{"formula": "TiAl3-type Ga3Nb", "xc": "r2SCAN, for the best-conducting or the mean polarisation", "remark": "above a zero of ε1 at 0.37 eV that is too damped to count", "energy of the first plasmon for the polarisation of highest conductivity or averaged over polarisations [eV]": 15.95}
{"formula": "CuAu-ordered AlAs2Ga", "sg": "#115", "case": "(112)-oriented surface", "xc": "r2SCAN+rVV10", "ionization potential [eV]": 5.41}
{"formula": "Ca2Cu15Li2", "sg": "#166", "xc": "DFT (r2SCAN)", "width of the hyperbolic energy window [eV]": 0.00, "CIELAB chroma C*_ab": 7, "L*": 83.4, "CIE a*": 5, "b*": 5, "lowest principal plasma energy [eV]": 5.10}
{"formula": "SiC2N6H12F6", "sg": "C2/m", "xc": "BSE on r2SCAN", "linear dichroism at the F 1s absorption edge [Mb]": 1.27, "E_CBM − E_peak for the first F K-edge XANES peak (BSE) [eV]": -0.5}
{"formula": "AgGaO2", "sg": "#33", "xc": "DFT (r2SCAN)", "modulus of rigidity (G) [GPa]": 16, "elastic modulus (E) [GPa]": 45}
{"formula": "Al2Ca5Sb6", "sg": "#55", "case": "(110)-oriented surface", "xc": "r2SCAN+rVV10", "surface energy per unit area [J/m²]": 0.75}
{"formula": "Cu4Si4Y3", "sg": "#71", "xc": "DFT (r2SCAN)", "heat of formation [eV atom⁻¹]": -0.68}
{"formula": "Ag4Au3Ga", "sg": "#139", "xc": "r2SCAN+rVV10", "K_0 [GPa]": 128}